| compound | space group | system | theory | remark | result |
|---|---|---|---|---|---|
| Rb2Pt4SeS5 | #8 | - | PBEsol | doubtful: two programs disagree under PBEsol | hole effective mass (harmonic mean over directions) 2.044 m0 |
| Li4Si2TeSe4S | #8 | - | r²SCAN | - | hole effective mass (harmonic mean over directions) 1.287 m0; mixing energy relative to Li2SiSe2S and Li2SiTeSe2 in the Cmc21 structure 11.46 meV per atom |
| HfSeHBr | #160 | - | LDA | - | hole effective mass (harmonic mean over directions) 0.699 m0 |
| ZnIn2Se4 | P-42m | - | PBEsol | - | hole effective mass (harmonic mean over directions) 0.253 m0; shear modulus (VRH average) 20.36 GPa; aggregate Young's modulus Y (VRH) 51.94 GPa; elastic stiffness c11 54.71 GPa; elastic stiffness c12 30.32 GPa; elastic stiffness c13 30.75 GPa |
| ScSeCl | #59 | freestanding sheet, 1 monolayer | r²SCAN+D3(BJ) | - | hole effective mass (harmonic mean over directions) 0.366 m0 |
| YCuHf2N4 | #63 | - | r²SCAN | - | hole effective mass (harmonic mean over directions) 0.589 m0; shear modulus (VRH average) 130.7 GPa; aggregate Young's modulus Y (VRH) 325.4 GPa; νH 0.245; aggregate compressional wave velocity VP 6.289 km s⁻¹; polycrystalline shear wave velocity 3.657 km s⁻¹ |
| Cs4MgAsP | #160 | - | WC | - | hole effective mass (harmonic mean over directions) 1.412 m0; mixing energy relative to Cs4MgAs2 and Cs4MgP2 in the R-3m structure 0.816 meV per atom |
| Y3ScRh4Te4 | P-43m | - | mBEEF | - | hole effective mass (harmonic mean over directions) 0.152 m0; mixing energy relative to ScRhTe and YRhTe in the F-43m structure 8.731 meV per atom |